According to PW6B95-D3(BJ)//ωB97X-D3(BJ), the gas-phase reaction Hf(CH3O)(MeCp)2(CH3) + Si(O)(OSiH3)2 → Hf(OSi(OSiH3)2(cyclo[C(CH3)CHCHCHCH]))(CH3O)(MeCp)(CH3) (second reactant: a molecular model of a silanone, which is an Si=O; surface modeled: silica) (remark: not checked against measurements) has a molar reaction enthalpy Δ_rH at T = 298 K of -229.2 kJ/mol.

At the PBE0-D3(BJ)//ωB97X-D3(BJ) level, the homogeneous gas reaction in which WOCl4 and GeH4 swap ligands to yield WH(O)Cl3 and GeH3Cl (remark: not checked against measurements) shows a molar reaction enthalpy Δ_rH at T = 298 K of 12.0 kJ/mol.